First-principles data

Task: estimate the DFT (PBEsol) result for Mo2C (space group #164) (fixed Ta2C cell).
Answer: DOS within ~0.2 eV of EF 0.603 states/eV per atom, average band velocity magnitude at EF 5.354 10⁵ m/s, direction-averaged Drude plasma frequency 6.010 eV, basal-plane Drude plasma energy ħω_p 5.655 eV, c-axis Drude plasma frequency 6.663 eV and directionally averaged resistivity–mean free path product 7.980 10⁻¹⁶ Ω m²